Computed values

- unsupported (010) nanosheet comprising 6 cationic layers of orthorhombic Pca21-HfO2, unpassivated film, in-plane lattice biaxially strained by -3%, c is the polar axis: r2SCAN+rVV10 (remark: not checked against measurements; the k-mesh can miss a band edge) E_vac − E_CBM(bulk) averaged over both faces 3.04 eV
- a free-standing (001) film of 2 cation layers cut from polar orthorhombic (Pca21) Hf0.5Zr0.5O2, polar axis c, Hf and Zr in alternate planes, with 1 × (F⁻ added on the positive face and O replaced by F on the negative face) per 26 Å² cell: one-shot HSE06 on r2SCAN+rVV10 orbitals and geometries (remark: not checked against measurements; it may have no barrier to the lower form; only metastable; the k-mesh can miss a band edge) electron affinity from the bulk CBM at the positive polar surface 2.70 eV, E_vac − E_CBM(bulk) at the negative polar face 2.67 eV